Calculations on hafnium dioxide in No. 29 (-2.4% uniaxial strain along [010]) with vdW-DF yield a strain energy of 6.372 meV per atom and a tension-positive uniaxial stress of -7.161 GPa.
With PET-OMat-S (machine-learned potential), we obtain for sodium selenite in No. 150 (+1.5% biaxial strain in the (0001) plane) a strain energy of 2.106 meV per atom and a half-trace of the in-plane stress tensor (compression negative) of 1.433 GPa.
Calculations on B1 silver(I) chloride (-1% biaxial strain in the (111) plane) with DFT-PBE yield a strain energy of 0.479 meV per atom and a half-trace of the in-plane stress tensor (compression negative) of -0.315 GPa.
With DFT-PBEsol, we obtain for ordered Ge0.25Si0.75 in No. 5 (-4.5% biaxial strain in the (001) plane) a strain energy of 45.23 meV per atom and a half-trace of the in-plane stress tensor (compression negative) of -7.281 GPa.
Calculations on ordered W0.5Mo0.5O3 in No. 38 (+3% biaxial strain in the (001) plane) with vdW-DF-C09 yield a strain energy of 31.15 meV per atom and a half-trace of the in-plane stress tensor (compression negative) of 13.45 GPa.
Calculations on LiCuTi4S8 in F-43m (-1% uniaxial strain along [111]) with DFT-PBE yield a strain energy of 0.503 meV per atom and a tension-positive uniaxial stress of -0.896 GPa.
Calculations on ordered Ge0.9Si0.1 in No. 160 (-1.2% biaxial strain in the (0001) plane) with GFN1-xTB (tight binding) yield a strain energy of 3.123 meV per atom and a half-trace of the in-plane stress tensor (compression negative) of -1.757 GPa.
With PET-OMat-S (machine-learned potential), we obtain for Pd5PtMn2 in No. 123 (+1.6% biaxial strain in the (110) plane, other dimensions held) a strain energy of 7.665 meV per atom and a half-trace of the in-plane stress tensor (compression negative) of 4.967 GPa.
Calculations on L12 Cu3Au in No. 221 (+3% uniaxial strain along [001], other dimensions held) with EAM (force field) yield a strain energy of 8.506 meV per atom and a tension-positive uniaxial stress of 6.752 GPa.
With DFT-PBEsol, we obtain for Cd7HgS8 in Cm (+2% biaxial strain in the (010) plane) a strain energy of 4.719 meV per atom and a half-trace of the in-plane stress tensor (compression negative) of 1.662 GPa.
With DFT-PBE, we obtain for InSc6N7 in No. 166 (+1.5% uniaxial strain along [11-20]) a strain energy of 2.718 meV per atom and a tension-positive uniaxial stress of 5.076 GPa.
Calculations on 3C-silicon carbide (+3% biaxial strain in the (111) plane) with DFT-PBEsol yield a strain energy of 31.63 meV per atom and a half-trace of the in-plane stress tensor (compression negative) of 15.67 GPa.